(101)-oriented alpha-cristobalite SiO₂ with 4.9 Q3 Si-OH surface sites per nm², band of the antisymmetric Si-O stretch of O bonded to two Si (one mode per cell) at the reacting site before the step O-SiMe3* + ZnEt2 → O-ZnEt* + SiMe3Et (earlier: SiMe3(NMe2) binds at O-H and loses NMe2 as HNMe2), lateral cell size 1.6 nm² / PBEsol (remark: such values missed their lab check in r2SCAN+rVV10) / harmonic wavenumber 1055 cm-1
H-passivated Si(100)-2×1 surface made up of H–Si–Si–H dimers, band of the twist of CH2 bonded to two C (mixed with the rock of CH3 bonded to C; one mode per cell) at the reacting site after the step Si-H* + Ru(EtCp)(dmpd) → Si-Ru(EtCp)* + Hdmpd (dmpd = 2,4-dimethylpentadienyl), lateral cell size 1.2 nm² / PBEsol (remark: the product may have lower forms) / harmonic wavenumber 1225 cm-1